Computed values

| Formula | Case | Theory | Remark | TS imaginary frequency (lower bound) [1/cm] |
|---|---|---|---|---|
| α-cristobalite SiO2(101) with 4.9 single silanols per nm² | etch step H(g) → H (on the site's own Si), with the surface's Si-C parted (the first reaction of H• near the Si-O back bond of (*CH2)2(*O)SiF; CH2 in place of two of the site's O neighbours), 1.63 nm² cell | r2SCAN+rVV10 | so low a frequency is only rough | 182 |
| hydrogen-terminated silicon (110) with one Si-H bond per top-layer atom | etch step (*Si)(*SiH)Si(OH)2 + H2O(g) + H2O(g) → (*SiH)Si(OH)3 + *SiH + H2O(g) (H2O breaking the Si-Si back bond, with a second H2O as the proton's relay; once the site has reacted with 1 H2O), cell area 1.25 nm² | r2SCAN+rVV10 | the relay never takes the proton; the saddle covers only a later part of the step | 843 |